r²SCAN predicts that CaScZr2N4 (Imma) has a field gradient Vzz (Ca) of 0.97 ×10²¹ V/m², a field gradient's asymmetry (Ca) of 0.31, a quadrupole coupling size (Ca) of 0.954 MHz, a highest NQR line (Ca) of 0.202 MHz, a field gradient Vzz (Sc) of 0.76 ×10²¹ V/m² and a field gradient's asymmetry (Sc) of 0.54.